Calculated properties

HSE06 gives Mg$_{3}$Ir$_{2}$PtIn$_{3}$ [P-62m] an electronic density of states near the Fermi level (within about 0.4 eV) of 0.338 states/eV per atom.
HSE06 predicts that YScGa$_{2}$O$_{6}$ [P-3] has an atomic volume of 11.6 A^3/atom.
optB88-vdW predicts that InPd2SnBi [C2/m] has an atomic volume of 23.8 A^3/atom.
HSE06 gives a Zr$_{5}$In(010) slab [Cmmm] (thickness t = 13.6 Å) (remark: doubtful: it includes the strain energy of another functional's geometry) a surface energy per unit area of 1.83 J/m².
HSE06 gives a Bi dopant on a Te site ($\mathrm{Bi_{Te}}$) (site 1 of 2) in Hg$_{5}$S$_{2}$Te$_{3}$ [F222] (substituted fraction x = 1/9) a ΔE$_{sub}$ of 1.53 eV.
PBEsol predicts that a ZrTa$_{2}$WC$_{4}$(11-20) slab [R3m] (thickness t = 6.3 Å) has a surface energy per unit area of 3.31 J/m².
PBEsol gives a Sr$_{3}$SSe$_{2}$(010) slab [Immm] (thickness t = 12.3 Å) an E$_{vac}$ − E$_{VBM}$ of 4.51 eV.
LDA gives a freestanding sheet of SnZnSSe [P3m1] (layer count 1) an effective mass of electrons of 0.48 m0.
RS-DDH predicts that K2ZrCl4Br2 [I4/m] has a calculated band gap of 5.95 eV.
vdW-DF2 gives a CoNi$_{3}$(110) slab [P4/mmm] (thickness t = 3.5 Å) a net spin moment of 0.97 μB per atom.
r2SCAN predicts that Cd$_{3}$Zn$_{3}$S$_{2}$Se$_{4}$ [Pm] has a lattice parameter a of 7.104 Å, a unit cell dimension b of 4.090 Å and a lattice parameter c of 10.13 Å.
optB88-vdW predicts that Ge substituting for Ga in defect stannite ZnGa2Se4 [I-42m] (1 in 10) (remark: doubtful: it includes the strain energy of another functional's geometry) has a ΔE$_{sub}$ of 1.58 eV.
WC predicts that Ca2MgTl4Al2 [C2/m] (remark: doubtful: the cell and its end members may not have kept one structure) has a Ca$_{3}$Tl$_{4}$Al$_{2}$–Mg$_{3}$Tl$_{4}$Al$_{2}$ mixing energy (C2/m endmembers as reference) of -11.45 meV atom⁻¹.
AM05 predicts that Hf$_{6}$Fe$_{5}$Ni [Immm] has an electronic density of states near the Fermi level (within about 0.4 eV) of 0.712 states/eV per atom.
r2SCAN gives MgRuSi$_{4}$ [Fmmm] a lattice parameter a of 8.442 Å, a unit cell dimension b of 8.442 Å and a lattice parameter c of 10.46 Å.
HSE06 predicts that Ru substituting for Fe in hexagonal FeGe [P6/mmm] (1 in 18) has an electronic density of states near the Fermi level (within about 0.4 eV) of 0.338 states/eV per atom, a spin polarization ratio near the Fermi energy of 5.03 %, a total spin moment per cell of 41.45 Bohr magnetons and a maximum local spin moment of 2.690 Bohr magnetons.
HSE06 gives γ-trititanium pentoxide (remark: doubtful: the cell isn't fully relaxed) an electronic density of states near the Fermi level (within about 0.4 eV) of 0.111 states/eV per atom.
r²SCAN+D3(BJ)-ATM gives a tetragonal Br2 Cl4 K2 Ru1(101) slab [I4/mmm] (11.4 Å thick layer) a maximum local spin moment of 1.466 Bohr magnetons.
optPBE-vdW gives a Pb dopant on an Al site ($\mathrm{Pb_{Al}}$) in HfTi$_{3}$Al$_{2}$ [P-3m1] (substituted fraction x = 1/12) an electronic density of states near the Fermi level (within about 0.4 eV) of 1.013 states/eV per atom.
PET-MAD-S 1.6 (machine-learned potential) predicts that Ca4ZrPd5 [P4/mmm] has an atomic volume of 21.0 A^3/atom.
vdW-DF-cx gives a Ga dopant on a Zn site ($\mathrm{Ga_{Zn}}$) (site 2 of 4) in Hf$_{3}$VZn$_{8}$ [Cm] (substituted fraction x = 1/24) an electronic density of states near the Fermi level (within about 0.4 eV) of 0.693 states/eV per atom, a spin polarization ratio near the Fermi energy of -19.17 %, a total spin moment per cell of 5.441 Bohr magnetons and a maximum local spin moment of 2.009 Bohr magnetons.
r2SCAN gives a neutral F monovacancy ($\mathrm{V_{F}}$) in AgCu$_{2}$BiF$_{8}$ [I422] (24-atom host supercell, chemical potentials taken from the elemental phases) a defect formation enthalpy ΔH$_{f}$ of 3.76 eV.
PBEsol+DMFT predicts that MnSn$_{4}$Te$_{4}$Se [I4] has a largest paramagnetic-state d-shell local moment at long times of 4.806 Bohr magnetons and a maximum instantaneous local moment of a d shell of 4.827 Bohr magnetons.
PET-OMat-S (machine-learned potential) gives TaNb$_{3}$Cr$_{8}$ [P-4m2] a Voigt–Reuss–Hill shear modulus of 63.87 GPa, an E$_{Hill}$ of 174.7 GPa, a highest zone-center phonon frequency of the computed cell of 394.0 cm⁻¹, a TaCr$_{2}$–NbCr$_{2}$ mixing energy (Fd-3m endmembers as reference) of -0.729 meV atom⁻¹, a ν$_{VRH}$ of 0.368 and a speed of sound (longitudinal, polycrystalline) of 5.931 km s⁻¹.